DFT results

RPBE on rescaled PBEsol geometries predicts that an atomic Br adsorbate on the (100)-oriented surface of cubic Cu in Fm-3m ((9 -1 1) vicinal without reconstruction, 11.4 Å wide terraces separated by steps running along [011], Br–Br spacing 7.6 Å parallel to the steps) (remark: the same calculation in r2SCAN+rVV10 missed its lab check) has an E$_{terrace}$ − E$_{step}$ (total energies at the most stable site of each kind, positive if the step is preferred) of 0.17 eV, a ΔE$_{step}$ per unit step length (Br, terrace → step) of -22 meV/Å, a log10 of the step-to-terrace site occupancy ratio (most stable site of each, dilute Boltzmann estimate at 25 °C) of 2.9, a log10 of the step-to-terrace site occupancy ratio (most stable site of each, dilute Boltzmann estimate at 200 °C) of 1.9 and a log10 of the step-to-terrace site occupancy ratio (most stable site of each, dilute Boltzmann estimate at 400 °C) of 1.3.

ωB97X-D3(BJ) predicts that the gas-phase formation of TiHCl$_3$ and Si(CH$_3$)$_4$ from Ti(CH$_3$)Cl$_3$ and SiH(CH$_3$)$_3$ via ligand exchange has a 298 K reaction entropy at 1 bar of -14.1 J/(mol K) and a ZPE correction to ΔH$_{rxn}$ of -0.1 kJ/mol.